At the r²SCAN+rVV10 level, the (110) surface of CaGeN2 (I-42d) shows an ionization energy of 4.62 eV.